DFT results

Compound; Symmetry; Case; Method; Remark; Surface energy per unit area [J m⁻²]
Zr3IrNi2Zn3; P-62m; (10-10) surface, 12.2 Å film; vdW-DF2; doubtful: it includes the strain energy of another functional's geometry; 1.6
tetragonal ordered Cs₀.₂Rb₀.₈Br (0 0 1) surface; #139; film thickness 17.3 Å; HSE06; -; 0.1